Calculated properties

Th5AsP4 (Immm, #71)
functional: r2SCAN meta-GGA
calculated density: 8.80 g/cc
E_compound − E_competing phases: 5 meV/atom
E_coh: 6.32 eV atom⁻¹
DOS(EF): 0.61 per eV per atom

Pt2Bi3 (P6_3/mmc, #194)
functional: r2SCAN meta-GGA
calculated density: 13.52 g/cc
E_compound − E_competing phases: 74 meV/atom
E_coh: 3.85 eV atom⁻¹
DOS(EF): 0.45 per eV per atom

Y12Co5Bi (Immm, #71)
functional: r2SCAN meta-GGA
calculated density: 5.76 g/cc
E_compound − E_competing phases: -13 meV/atom
E_coh: 4.40 eV atom⁻¹
DOS(EF): 0.53 per eV per atom

Pr2Cu2Ag (Cmmm, #65)
functional: r2SCAN meta-GGA
calculated density: 7.63 g/cc
E_compound − E_competing phases: 6 meV/atom
DOS(EF): 0.59 per eV per atom